In2NAs [P1], neutral N vacancy (site 3 of 3), 24-atom cell, from the pure elements by DFT-PBEsol -> energy of formation 0.29 eV
ordered Cd0.25Zn0.75Te [P-4m2], neutral H in an interstitial position, 32-atom cell, from the pure elements by DFT (r2SCAN) -> energy of formation 2.02 eV
NbV2 [Fd-3m], neutral Nb vacancy, 24-atom cell, Nb-rich by hybrid DFT (HSE06) (remark: doubtful: it includes the strain energy of another functional's geometry) -> energy of formation 5.81 eV
Zr6MnS2 [P31m], neutral S vacancy, 27-atom cell, from the pure elements by hybrid DFT (HSE06) (remark: doubtful: it includes the strain energy of another functional's geometry) -> energy of formation 4.81 eV
VMo2NbS8 [Cm], neutral antisite S on the Mo sublattice (site 2 of 2), 24-atom cell, from the pure elements by r2SCAN+D3(BJ) -> energy of formation 4.96 eV
Pb2SnS2Se [Pm], neutral Pb vacancy (site 3 of 4), 24-atom cell, from the pure elements by MACE-MPA-0 (machine-learned potential) -> energy of formation 1.19 eV
Mg4Bi3 [I-43d], neutral C interstitial, 28-atom cell, Bi-rich by DFT (LDA) (remark: doubtful: it includes the strain energy of another functional's geometry) -> energy of formation 2.39 eV
LiCaGaF6 [P312], neutral F vacancy, 27-atom cell, from the pure elements by SevenNet-0 (machine-learned potential) -> energy of formation 5.23 eV
Pt9Pd2Zn [P4/mmm], neutral Pt vacancy (site 3 of 4), 48-atom cell, from the pure elements by r2SCAN+SOC (remark: doubtful: it includes the strain energy of another functional's geometry) -> energy of formation 1.20 eV
ordered InP0.875Sb0.125 [R3m], neutral In vacancy (site 1 of 8), 48-atom cell, from the pure elements by DFT-PBEsol (remark: doubtful) -> energy of formation 4.03 eV
ordered Mg0.375Zn0.625S0.625Te0.375 [P3m1], neutral Zn vacancy (site 4 of 5), 48-atom cell, from the pure elements by SevenNet-0 (machine-learned potential) -> energy of formation 2.33 eV
CsAu3S2 [P-3m1], neutral Cs vacancy, 36-atom cell, from the pure elements by MACE-MPA-0 (machine-learned potential) -> energy of formation 3.00 eV